DFT results

Task: estimate the r2SCAN+D4 result for La4S2TeSeH4 in C2/m, no. 12 (remark: doubtful: it includes the strain energy of another functional's geometry).
Answer: enthalpy of mixing ΔH_mix from the P-3m1 end members La2STeH2 and La2SSeH2 11.36 meV per atom